With HSE06, we obtain for a pair made of fluorine on the oxygen site and nitrogen on the oxygen site (F_O–N_O) in m-zirconium(IV) oxide (minimum-energy configuration at every charge state) (remark: the pair may not be bound; the supercell may bias an open shell's anisotropy; its two charges lie on unlike sites or axes; not checked against measurements) a thermodynamic transition level ε(+3/0) relative to the valence band maximum at a hydrostatic volumetric strain of -1.5% of 1.640 eV, a thermodynamic transition level ε(+3/0) relative to the valence band maximum at a hydrostatic volumetric strain of +1.5% of 1.679 eV, a thermodynamic transition level ε(+3/0) relative to the valence band maximum under -2% biaxial strain in the (001) plane of 1.732 eV, a thermodynamic transition level ε(+3/0) relative to the valence band maximum under +2% biaxial strain in the (001) plane of 1.661 eV, a CTL (+3/0) referenced to the valence band edge at -1% strain, uniaxial loading along [100] of 1.673 eV and a CTL (+3/0) referenced to the valence band edge at +1% strain, uniaxial loading along [100] of 1.637 eV.